Calculations on a Cl atom (bonded to 3 Ta of the surface) of the adsorbed product of the step HfCl4 → HfCl3* + Cl* on adsorbate-free Ta(110) (θ = 0.81 nm⁻²) with PBEsol ΔSCF on r2SCAN+rVV10 geometries (remark: not checked against measurements; the product may have lower forms) yield a Cl 2p3/2 binding energy shift relative to Cl bonded to Hf in gas-phase HfCl₄ (work function of the adsorbate-free surface added) of -1.49 eV.
Calculations on a Cl atom (in Cl3Si; bonded to Si) of the adsorbed product of the step SiCl3* → SiCl2* + Cl* (earlier: Si2Cl6 dissociates at its bond to SiCl3; SiCl3 = trichlorosilyl) on clean m-HfO₂(1̄11) (θ = 0.76 nm⁻²) with HSE06 ΔSCF on r2SCAN+rVV10 geometries (remark: not checked against measurements; the product may have lower forms) yield a Cl 2p3/2 core-level shift (CLS) from the line of Cl bound to Si in gas-phase Si₂Cl₆ of -2.17 eV.
With r2SCAN ΔSCF on r2SCAN+rVV10 geometries, we obtain for a Cl atom (bonded to Hf; one of 4 alike) of intact adsorbed HfCl4 on anatase TiO₂(101) fluorinated to 5.2 terminal and 5.2 bridging F per nm² (θ = 0.86 nm⁻²) (remark: not checked against measurements) a Cl 2p3/2 core-level shift (CLS) from the line of Cl bound to Hf in gas-phase HfCl₄ of -1.68 eV, an initial-state component of the Cl 2p3/2 binding energy shift with respect to Cl bound to Hf in gaseous HfCl₄ of -0.70 eV and a final-state contribution to the Cl 2p3/2 core-level shift relative to Cl bonded to Hf in gas-phase HfCl₄ of -0.98 eV.
With HSE06 ΔSCF on r2SCAN+rVV10 geometries, we obtain for a Cl atom (bonded to Nb; Cl-Nb 2.26 Å) of intact adsorbed NbCl5 on H–Si(100)(2×1) with one Si–H bond per dimer atom (θ = 0.85 nm⁻²) (remark: not checked against measurements; less sure, as electrons probably drifted into a level that the hole pulls down) a ΔBE Cl 2p3/2 vs. gaseous NbCl₅ reference averaged over 5 Cl atoms bonded to Nb of -1.41 eV.